crystal  case  method  remark  result
HMe-amd adsorbed on Al-terminated NiAl(100)  HMe-amd: N,N'-dimethylacetamidine  rev-vdW-DF2  -  ΔE$_{ZPE}$,ads 0.06 eV; net Bader charge of the adsorbate -1.70 e; adsorbate-induced work function change, one adsorbate per 1.0 nm² -0.95 eV; largest harmonic frequency of the adsorbed species 3214 cm^-1
SiH$_{3}$OC(CH$_{3}$)(CHC(CH$_{3}$)(O)) adsorbed on the Ir(100) surface  -  rev-vdW-DF2  a lower, chelated state may have been missed  ΔE$_{ZPE}$,ads -0.03 eV; net Bader charge of the adsorbate -0.43 e; adsorbate-induced work function change, one adsorbate per 1.19 nm² -1.12 eV; largest harmonic frequency of the adsorbed species 3031 cm^-1
adsorbed SiF$_{3}$CH$_{3}$ on Si-terminated Mo$_{5}$Si$_{3}$(110)  -  rev-vdW-DF2  -  ΔE$_{ZPE}$,ads 0.01 eV; net Bader charge of the adsorbate -0.07 e; adsorbate-induced work function change, one adsorbate per 1.01 nm² 0.02 eV; largest harmonic frequency of the adsorbed species 3036 cm^-1